According to HSEsol, Ba2IrBiO6 (space group P-1) (remark: doubtful) has a calculated E_gap of 0.88 eV.